First-principles data

amorphous In-Ga-Zn oxide (In:Ga:Zn = 1:2:1), O atom (neighbours Ga at 1.85 Å (which has 4 O), Ga at 1.86 Å (5 O), In at 2.23 Å (6 O)), defect-free, quenched sample 1, 1 eV broadening, energy scale calibrated to ZnO's measured peak by LAK with a full core hole on r²SCAN geometries (remark: not checked against measurements; a learned potential made the glass) → O K-edge XANES peak height (absolute cross section, peak 1 of 2) 0.92 Mb, O K-edge absorption cross section at the 2nd of 2 peaks 1.00 Mb
amorphous In-Ga-Zn oxide (In:Ga:Zn = 1:1:4), O atom (neighbours Zn at 1.95 Å (which has 4 O), In at 2.09 Å (5 O), In at 2.15 Å (6 O), Zn at 2.31 Å (5 O)), defect-free, quenched sample 1, 1 eV broadening, energy scale calibrated to ZnO's measured peak by r²SCAN with half a core hole (remark: not checked against measurements; a learned potential made the glass) → O K-edge XANES peak height (absolute cross section, peak 1 of 4) 1.03 Mb, O K-edge absorption cross section at the 2nd of 4 peaks 1.17 Mb, peak absorption cross section σ_peak at the oxygen K edge (3rd peak out of 4) 0.44 Mb, peak absorption cross section σ_peak at the oxygen K edge (4th peak out of 4) 0.44 Mb
amorphous mixed oxide of indium, gallium and zinc in the atomic proportions 2:1:1, O atom (neighbours Ga at 1.87 Å (which has 5 O), Ga at 1.89 Å (4 O), In at 2.12 Å (5 O)), pristine, quenched model 2, 1 eV broadening, energies calibrated against the measured ZnO peak by LAK with a full core hole on r²SCAN geometries (remark: not checked against measurements; a learned potential made the glass) → absorption cross-section at the only O K-edge peak 1.34 Mb
amorphous In-Ga-Zn oxide (In:Ga:Zn = 1:3:2), O atom (neighbours Ga at 1.91 Å (which has 4 O), Ga at 1.95 Å (5 O), Zn at 2.20 Å (5 O), In at 2.33 Å (6 O)), defect-free, quenched sample 1, 1 eV broadening, energy scale calibrated to ZnO's measured peak by r²SCAN with half a core hole (remark: not checked against measurements; a learned potential made the glass) → O K-edge XANES peak height (absolute cross section, peak 1 of 4) 1.02 Mb, O K-edge absorption cross section at the 2nd of 4 peaks 1.43 Mb, peak absorption cross section σ_peak at the oxygen K edge (3rd peak out of 4) 0.81 Mb, peak absorption cross section σ_peak at the oxygen K edge (4th peak out of 4) 0.38 Mb
amorphous mixed oxide of indium, gallium and zinc in the atomic proportions 3:1:2, mean spectrum of 32 random O atoms, no defects, spectrum broadened by 1 eV and calibrated in energy to the experimental ZnO peak by r²SCAN with half a core hole (remark: not checked against measurements; a learned potential made the glass) → O K-edge XANES peak height (absolute cross section, peak 1 of 2) 0.88 Mb, O K-edge absorption cross section at the 2nd of 2 peaks 0.89 Mb
amorphous In-Ga-Zn oxide (In:Ga:Zn = 2:1:2), O atom (neighbours Ga at 1.86 Å (which has 4 O), Ga at 2.04 Å (5 O), Zn at 2.12 Å (4 O), In at 2.24 Å (6 O)), defect-free, quenched sample 2, 1 eV broadening, energy scale calibrated to ZnO's measured peak by r²SCAN with a full core hole (remark: not checked against measurements; a learned potential made the glass) → O K-edge XANES peak height (absolute cross section, peak 1 of 2) 1.37 Mb, O K-edge absorption cross section at the 2nd of 2 peaks 0.51 Mb
low-density non-crystalline InGaZnO4 (mass density 5.53 g/cm³), O atom (neighbours Ga at 1.88 Å (which has 4 O), In at 2.12 Å (5 O), In at 2.18 Å (5 O); 2.89 Å from the defect) at an O vacancy (charge +2; the missing O was bonded to 3 In; nearest metals In at 2.3 Å, In at 2.4 Å, In at 3.0 Å, Ga at 3.5 Å and In at 3.6 Å), convolved with a 1 eV broadening function, energies calibrated on the observed peak of ZnO by r²SCAN with half a core hole (remark: not checked against measurements; a learned potential made the glass; includes a lasting rearrangement of the glass) → O K-edge XANES peak height (absolute cross section, peak 1 of 2) 0.92 Mb, O K-edge absorption cross section at the 2nd of 2 peaks 0.84 Mb
amorphous In-Ga-Zn oxide (In:Ga:Zn = 3:1:1), O atom (neighbours Ga at 1.90 Å (which has 4 O), In at 2.22 Å (6 O), In at 2.32 Å (6 O)), defect-free, quenched sample 4, 1 eV broadening, energy scale calibrated to ZnO's measured peak by LAK with a full core hole on r²SCAN geometries (remark: not checked against measurements; a learned potential made the glass) → O K-edge XANES peak height (absolute cross section, peak 1 of 3) 1.33 Mb, O K-edge absorption cross section at the 2nd of 3 peaks 0.75 Mb, peak absorption cross section σ_peak at the oxygen K edge (3rd peak out of 3) 0.43 Mb
amorphous mixed oxide of indium, gallium and zinc in the atomic proportions 5:1:3, O atom (neighbours Zn at 2.01 Å (which has 4 O), In at 2.11 Å (5 O), In at 2.17 Å (7 O), In at 2.30 Å (6 O); 2.51 Å from the defect) at an O vacancy (charge +2; the missing O was bonded to 2 In and 1 Zn; nearest metals Zn at 2.0 Å, In at 2.4 Å, In at 2.5 Å, In at 3.4 Å and In at 3.5 Å), convolved with a 1 eV broadening function, energies calibrated on the observed peak of ZnO by LAK with a full core hole on r²SCAN geometries (remark: not checked against measurements; a learned potential made the glass) → O K-edge XANES peak height (absolute cross section, peak 1 of 3) 1.20 Mb, O K-edge absorption cross section at the 2nd of 3 peaks 0.67 Mb, peak absorption cross section σ_peak at the oxygen K edge (3rd peak out of 3) 0.34 Mb
amorphous ternary oxide containing indium and zinc in a mole ratio of 1 to 3, O atom (neighbours Zn at 1.97 Å (which has 4 O), Zn at 2.00 Å (4 O), Zn at 2.05 Å (4 O), Zn at 2.16 Å (4 O); 1.97 Å from the defect) at an O vacancy (charge +2; the missing O was bonded to 2 In and 2 Zn; nearest metals Zn at 1.8 Å, Zn at 2.4 Å, In at 2.6 Å, Zn at 2.6 Å and In at 2.7 Å), convolved with a 1 eV broadening function, energies calibrated on the observed peak of ZnO by r²SCAN with a full core hole (remark: not checked against measurements; a learned potential made the glass) → O K-edge XANES peak height (absolute cross section, peak 1 of 4) 1.05 Mb, O K-edge absorption cross section at the 2nd of 4 peaks 0.81 Mb, peak absorption cross section σ_peak at the oxygen K edge (3rd peak out of 4) 0.52 Mb, peak absorption cross section σ_peak at the oxygen K edge (4th peak out of 4) 0.47 Mb
amorphous In-Zn oxide (In:Zn = 1:1), O atom (neighbours In at 2.02 Å (which has 5 O), In at 2.06 Å (6 O), In at 2.16 Å (5 O)), defect-free, quenched sample 1, 1 eV broadening, energy scale calibrated to ZnO's measured peak by r²SCAN with a full core hole (remark: not checked against measurements; a learned potential made the glass) → O K-edge XANES peak height (absolute cross section, peak 1 of 3) 1.01 Mb, O K-edge absorption cross section at the 2nd of 3 peaks 0.75 Mb, peak absorption cross section σ_peak at the oxygen K edge (3rd peak out of 3) 0.33 Mb
amorphous In-Ga oxide (In:Ga = 3:1), O atom (neighbours Ga at 1.83 Å (which has 4 O), In at 2.12 Å (5 O), In at 2.14 Å (6 O); 3.62 Å from the defect) at an O vacancy (charge 0; the missing O was bonded to 2 In and 1 Ga; nearest metals Ga at 1.6 Å, In at 2.0 Å, In at 2.6 Å, In at 2.9 Å and In at 3.7 Å), 1 eV broadening, energy scale calibrated to ZnO's measured peak by r²SCAN with a full core hole (remark: not checked against measurements; a learned potential made the glass) → O K-edge XANES peak height (absolute cross section, peak 1 of 2) 1.16 Mb, O K-edge absorption cross section at the 2nd of 2 peaks 0.84 Mb
amorphous mixed oxide of indium, gallium and zinc in the atomic proportions 1:3:6, mean spectrum of 8 random O atoms, pristine, quenched model 1, 1 eV broadening, energies calibrated against the measured ZnO peak by LAK with a full core hole on r²SCAN geometries (remark: not checked against measurements; a learned potential made the glass) → O K-edge XANES peak height (absolute cross section, peak 1 of 2) 0.88 Mb, O K-edge absorption cross section at the 2nd of 2 peaks 0.85 Mb
amorphous ternary oxide containing indium and gallium in a mole ratio of 1 to 1, O atom (neighbours Ga at 1.84 Å (which has 4 O), In at 2.03 Å (5 O), In at 2.21 Å (6 O)), quenched sample #2, defects: none, rearranged to lower energy, broadening: 1 eV, energy calibration: measured ZnO peak by r²SCAN with a full core hole (remark: not checked against measurements; a learned potential made the glass) → O K-edge XANES peak height (absolute cross section, peak 1 of 2) 0.99 Mb, O K-edge absorption cross section at the 2nd of 2 peaks 0.41 Mb
amorphous mixed oxide of indium, gallium and zinc in the atomic proportions 4:2:3, O atom (of a hydroxyl; neighbours Zn at 2.03 Å (which has 4 O), Zn at 2.05 Å (5 O), In at 2.26 Å (5 O); H at 0.979 Å; 0.98 Å from the defect) at interstitial H (charge +1; as a hydroxyl; nearest metals Zn at 2.3 Å, Zn at 2.4 Å, Zn at 2.4 Å, In at 2.5 Å and Ga at 3.0 Å), convolved with a 1 eV broadening function, energies calibrated on the observed peak of ZnO by r²SCAN with half a core hole (remark: not checked against measurements; a learned potential made the glass) → absorption cross-section at the only O K-edge peak 1.61 Mb
amorphous Ga2O3, O atom (of a hydroxyl; neighbours Ga at 1.86 Å (which has 4 O), Ga at 1.96 Å (5 O); H at 0.994 Å; 0.99 Å from the defect) at interstitial H (charge +1; as a hydroxyl; nearest metals Ga at 2.4 Å, Ga at 2.5 Å, Ga at 2.6 Å, Ga at 2.7 Å and Ga at 3.2 Å), 1 eV broadening, energy scale calibrated to ZnO's measured peak by r²SCAN with half a core hole (remark: not checked against measurements; a learned potential made the glass) → O K-edge XANES peak height (absolute cross section, peak 1 of 2) 0.93 Mb, O K-edge absorption cross section at the 2nd of 2 peaks 1.22 Mb